{"compound": "bromellite (beryllium oxide)", "system": "H-H pair (H_i–H_i), charge 0, C3v symmetry, atom: the other of the defect's two H, with 1 H as neighbours", "method": "r2SCAN meta-GGA", "maximum eigenvalue of the atom's 3×3 on-site Hessian block (all other atoms frozen) [eV/Å²]": 47.1, "self-force constant along the middle principal axis with the rest of the lattice frozen [eV/Å²]": 3.69, "smallest eigenvalue of the on-site force-constant matrix with all other atoms held fixed [eV/Å²]": 3.67, "H − D isotopic difference in harmonic zero-point vibrational energy (ZPVE) [meV]": 88}
{"compound": "wurtzite aluminum nitride", "space_group": "P6_3mc", "system": "N-Hf pair (N_i–Hf_Al), charge 0, Cs symmetry, atom: the defect's N, with 1 N, 2 Al and 1 Hf as neighbours", "method": "r2SCAN meta-GGA", "maximum eigenvalue of the atom's 3×3 on-site Hessian block (all other atoms frozen) [eV/Å²]": 43.4, "self-force constant along the middle principal axis with the rest of the lattice frozen [eV/Å²]": 16.0, "smallest eigenvalue of the on-site force-constant matrix with all other atoms held fixed [eV/Å²]": 13.8}